First-principles data

tetragonal In<sub>2</sub>PAs (P-4m2), (001) plane strained biaxially by +2.4%, remaining dimensions unchanged / GGA-PBEsol (remark: without LO-TO splitting) / maximum zone-center phonon frequency (no LO-TO splitting) 274 cm-1
trigonal MgCdSSe (P3m1) / RPBE+U (remark: without LO-TO splitting) / maximum zone-center phonon frequency (no LO-TO splitting) 276 cm-1